According to DFT-r2SCAN, Ba2HfZr2O8 in C2/m has a formation energy of -3.63 eV per atom. At the DFT-HSE06 level, Al₂Ge₂O₇ in P2₁/m shows a computed widest gap near the Fermi level of 4.997 eV and a computed gap between filled and empty levels of 4.997 eV. According to HLE17, Cs₂MgCdBi₂ in P4̄m2 has a computed widest gap near the Fermi level of 0.286 eV and a computed gap between filled and empty levels of 0.286 eV. At the DFT-HSE06 level, Ge_W in wolframite-type magnesium tungstate in P2/c (1 in 8) shows a lattice constant a of 4.677 Å, a lattice constant b of 5.678 Å, a lattice constant c of 4.926 Å, a mean distance from the doped site to its 6 nearest neighbours of 1.895 Å and a change in volume per atom of -0.256 %. At the MACE-MPA-0 (machine-learned potential) level, barium platinate (BaPtO₃) in P6₃mc shows a volume of 16.5 Å³ per atom. According to DFT-PBEsol, Ti2MoCu in P4/mmm has a lowest optical phonon at the zone centre (negative if imaginary) of 135.9 cm⁻¹. According to r²SCAN+D4, Cd_Al (site 1 of 2) in In₂Ga₂Al₃Sb₇ in Imm2 (1 in 6) has a computed widest gap near the Fermi level of 0.542 eV and a computed gap between filled and empty levels of 0.000 eV. According to PET-OMat-S (machine-learned potential), Zn_Al (13-fold site) in IrAl₂ in P31m (1 in 36) has a substitution energy of 0.76 eV. According to r²SCAN+rVV10, the (100) surface plane of FeBi₂F₈ in C2/m (9.3 Å film) has a largest spin moment on one atom of 3.375 μB. At the DFT-r2SCAN level, CaCdCu4O6 in Pmm2 shows a mean distance from Cd to its 6 nearest neighbours of 2.363 Å. According to rVV10, V_Nb⁰ (13-fold site) in Nb₂Te in P4/nmm (24-atom cell, Te-rich) has a formation energy of 1.19 eV. According to evGW0@r²SCAN, P_C (next to 1 H) in ZnC₄H₂O₄ in C2/c (12.5% P) has a computed gap between filled and empty levels of 3.737 eV. At the MACE-MPA-0 (machine-learned potential) level, Sr₃Cu₂O₅ in Immm shows a formation energy of -2.08 eV per atom. According to PBEsol+DMFT, TaFe in Pm3̄m has a largest lasting moment of a d shell in the paramagnet of 0.883 μB and a largest instantaneous moment of a d shell of 1.865 μB. At the r²SCAN+rVV10 level, Ba₂Cu₂CoO₂S₂ in I4/mmm (remark: doubtful) shows a spin polarisation near the Fermi level of -68.76 %. At the DFT-r2SCAN level, the (010) surface of Nb2NiAs in P21/m (7.2 Å film) shows a density of states within about 0.2 eV of the Fermi level of 0.838 states/eV per atom.